[r2SCAN+rVV10] Tl₃Er₃US₈ (R3̄m, #166): local magnetic moment on U excluding 4f moments = 1.87 μB
[r2SCAN] ScNi₆Sn₆ (P6/mmm, #191): atomic volume = 16.2 Å³ per atom